First-principles data

Ca₂(SO₄)₂·H₂O (C2) | r2SCAN shifted to the HSE06 gap | static refractive index n(0): 1.60 | optical dielectric constant: 2.55 | RI at 589 nm: 1.61 | long-wavelength birefringence: 0.021 | birefringence at 589 nm: 0.022 | νd: 81; vs expt.: refractive index 1.55 (bassanite, at 589 nm, in the basal plane)
Na₂CrIr₂S₆ (C2/m) | HSE06 hybrid DFT | calculated minimum direct band gap: 0.32 eV